DFT results

orthorhombic ammoniated mercury [Pmma, orthorhombic] was studied in r²SCAN+rVV10, where its electric field gradient V$_{zz}$ at Hg equals -72.4 ×10²¹ V/m², its asymmetry parameter η of the Hg EFG tensor equals 0.02, its absolute value of eQV_zz/h at the mercury nucleus equals 678 MHz, its highest-frequency Hg NQR line equals 339 MHz and its asymmetry parameter η of the N EFG tensor equals 0.90.